DFT results

Calculations on NaSnN in P6_3mc, #186 with PET-MAD-S 1.6 (machine-learned potential) yield a shear modulus (Hill average) of 46.55 GPa, a Young's modulus (Hill average) of 108.0 GPa, an elastic constant C11 of 161.0 GPa, an elastic constant C12 of 46.99 GPa, an elastic constant C13 of 18.29 GPa and an elastic constant C33 of 57.20 GPa. With DFT-LDA, we obtain for B3 aluminum monophosphide a volume of 20 Å³ per atom.